DFT results

PET-OMat-S (machine-learned potential) gives NiPt2PdSi4 in Pm a bulk modulus B of 162 GPa. PET-MAD-S 1.6 (machine-learned potential) predicts that Al3VC2P2 in P-3m1 has a bulk modulus B of 165 GPa. r²SCAN gives W3Pb in Pm-3n (on the lattice of W3Ge) a bulk modulus B of 409 GPa. PET-OMAD-S (machine-learned potential) gives BaSrHgGe in F-43m (on the lattice of BaSrHgSn) a bulk modulus B of 23 GPa. LDA predicts that CoNi3 in I4/mmm has a bulk modulus B of 259 GPa. GGA-PBEsol gives L21 Co2MnGa a bulk modulus B of 222 GPa. HSE predicts that ReNi4 in I4/m has a bulk modulus B of 270 GPa. rVV10 predicts that C9H10As2 in P2_1 has a bulk modulus B of 10 GPa. HSE gives Ti2Sb in P6_3/mmc a bulk modulus B of 128 GPa. GGA-PBEsol predicts that Sc3TiSn2N2 in P3m1 has a bulk modulus B of 126 GPa. PET-OMat-S (machine-learned potential) predicts that Cs2RbRuF6 in I4/m has a bulk modulus B of 33 GPa. SevenNet-0 (machine-learned potential) gives FeCo2Pt5Ni2 in P2/m a bulk modulus B of 223 GPa. PET-OMat-S+D3(BJ) (machine-learned potential) predicts that In3Al2PSb4 in Cm has a bulk modulus B of 50 GPa. PET-OMAD-S (machine-learned potential) gives Ag6AlIn3 in Cm a bulk modulus B of 83 GPa. HSE predicts that Ti3GeO in Pm-3m (on the lattice of Ti3PbO) (remark: doubtful) has a bulk modulus B of 31 GPa. PET-OMat-S (machine-learned potential) gives NaAlSTe in I2_12_12_1 a bulk modulus B of 25 GPa.